Simulation summary

isolated Ta adatom on Ti(0001) under 1.5% biaxial compressive strain by r²SCAN+rVV10 (remark: not checked against measurements; functionals disagree on its spin) -> activation energy for adatom hopping along the easiest direction 0.022 eV
single Au atom adsorbed on monolayer 1T-ZrS2 by HSE06//r²SCAN+rVV10 (remark: the same calculation in r2SCAN+rVV10 missed its lab check on barriers; the program warned about an electronic state; may depend on the cell and k-mesh) -> activation energy for adatom hopping along the easiest direction 0.253 eV